Simulation summary

a 6-atom Cu cluster on TiN(111), with a full layer of F in the places of the next N, unreacted with the surface by RPBE (remark: the same calculation in r2SCAN+rVV10 missed its lab check; an idealized termination) => energy of the heaped or upright form less the flat-lying form 0.33 eV
Cu_n (n = 6) on a fluorinated α-Al₂O₃(0001) slab with 15.3 bridging F per nm², unreacted with the surface by DFT (PBEsol) (remark: the same calculation in r2SCAN+rVV10 missed its lab check) => energy of the heaped or upright form less the flat-lying form -0.05 eV